First-principles data

* gaseous W(vtms)(CO)4, name: tetracarbonyl(vinyltrimethylsilane)tungsten: ωB97M-V without VV10//ωB97X-D3(BJ) net dipole moment 4.86 D
* gaseous MoH2CpCl(CO)2: ωB97X-D3(BJ) net dipole moment 5.58 D
* gaseous In2(C5H10N)2(Me)4 (C5H10N has SMILES [NH-]C1CCCC1), from the crystal with space group P21, hypothetical packing copied from the Al analogue: rev-vdW-DF2 permanent electric dipole moment (μ) 0.05 D, lowest harmonic wavenumber 16 1/cm, In-C bond length (avg.) 2.178 Å, In-N bond length (avg.) 2.257 Å
* gaseous Co(tmeda)(OOH)Cl, tmeda: tetramethylethylenediamine: ωB97X-D3(BJ) net dipole moment 6.67 D
* gaseous Ti(CH3O)3F: ωB97X-D3(BJ) net dipole moment 3.81 D
* gaseous RhH(Me-amd)(PH2)(CO)2, Me-amd: N,N'-dimethylacetamidinate: ωB97X-D3(BJ) net dipole moment 2.70 D
* gaseous WOI4: ωB97X-D3(BJ) net dipole moment 0.79 D